Computed values

* Nb2Cr4Si5 (Ibam): r2SCAN states at the Fermi level 0.53 per eV per atom
* CuPd3Sr2Si4 (P-4m2): r2SCAN formation energy -0.6 eV/atom
* HfEr2Rb2Te6 (C2/m): r2SCAN+rVV10 electron density of states mass 1.2 m_e, effective density of conduction states at 300 K 3.2e+19 per cm³, distance to the next conduction band 0.22 eV, hole mass 0.44 m_e, hole density of states mass 1.0 m_e, effective density of valence states at 300 K 2.7e+19 per cm³
* C14H15NO5S (Cc): r2SCAN + SOC valence spin splitting 0.00 meV, conduction spin splitting 0.00 meV
* RaTiSi3O9 (P-6c2): r2SCAN formation energy -3.2 eV/atom
* Bi3Au8Sr (R3m): r2SCAN nearest neighbours (Au–Au) 2.83 Å, nearest neighbours (Au–Bi) 3.20 Å, nearest neighbours (Bi–Bi) 3.30 Å, nearest neighbours (Sr–Au) 3.31 Å
* GaScSi (Cmcm): r2SCAN states at the Fermi level per eV per atom of its element (Sc 3d) 0.76, states at the Fermi level per eV per atom of its element (Ga 4s) 0.045, states at the Fermi level per eV per atom of its element (Ga 4p) 0.40, states at the Fermi level per eV per atom of its element (Si 3p) 0.17
* KSrC2O6 (C2/c): r2SCAN magnetisation 0.078 T, spin polarisation at Fermi level -100 %